HSEsol gives GaAgCs₂Br₆ (I4̄2m) a magnetic moment per atom of 0.0 μB/atom.

r2SCAN predicts that VPdO₃ (Cmcm) (remark: the magnetic order is undecided) has a magnetic moment per atom of 0.2 μB/atom.

r2SCAN predicts that CsZnPO₄ (cesium zinc phosphate) (Pna2₁) has a magnetic moment per atom of 0.0 μB/atom.

r2SCAN gives SnCs₂S₃ (C2/m) a magnetic moment per atom of 0.0 μB/atom.

r2SCAN+U gives Co₂Ba₂O₅ (P4/mmm) a magnetic moment per atom of 0.0 μB/atom.

HSEsol predicts that chalcopyrite-type LiPN₂ has a magnetic moment per atom of 0.0 μB/atom.

r2SCAN+rVV10 predicts that PbMgGe2O6 (C2/m) has a magnetic moment per atom of 0.0 μB/atom.

r2SCAN predicts that Ag₃RbO₂ (I4̄m2) has a magnetic moment per atom of 0.0 μB/atom.

PBE gives PdMg₂Eu (Cmcm) a magnetic moment per atom of 1.8 μB/atom.

optB86b-vdW gives LaTe₂S (Cmcm) a magnetic moment per atom of 0.0 μB/atom.

r2SCAN predicts that ScMgRuAu (F-43m) has a magnetic moment per atom of 0.0 μB/atom.

r2SCAN gives K2NiO2 (Ibam) a magnetic moment per atom of 0.0 μB/atom.

r2SCAN gives PbBiO2F (Pmn21) a magnetic moment per atom of 0.0 μB/atom.

r2SCAN predicts that TlMgCl₃ (thallium magnesium chloride) (Pm3̄m) has a magnetic moment per atom of 0.0 μB/atom.

r2SCAN predicts that PdRhEu (Imma) has a magnetic moment per atom of 2.2 μB/atom.

r2SCAN predicts that Be₂Os₃Si₄ (Fddd) has a magnetic moment per atom of 0.0 μB/atom.

r2SCAN predicts that PdNaKTe₂ (Pmmn) has a magnetic moment per atom of 0.0 μB/atom.

r2SCAN+U predicts that FeNi₃O₄ (Cmmm) has a magnetic moment per atom of 0.0 μB/atom.

r2SCAN+D4 gives CuSi2O5 (Cmc21) (remark: the magnetic order is undecided) a magnetic moment per atom of 0.0 μB/atom.

r2SCAN+rVV10 predicts that Bi₂KO₄ (R32) has a magnetic moment per atom of 0.0 μB/atom.

PBE gives NH₄BH₄ (F4̄3m) a magnetic moment per atom of 0.0 μB/atom.

r2SCAN+rVV10 predicts that BiInCsSb (Cmmm) has a magnetic moment per atom of 0.0 μB/atom.

r2SCAN gives Os₉Ni₃Nb₄ (P4/mmm) a magnetic moment per atom of 0.0 μB/atom.

r2SCAN predicts that AgFeS₂ (silver iron sulfide) (P4̄m2) has a magnetic moment per atom of 0.0 μB/atom.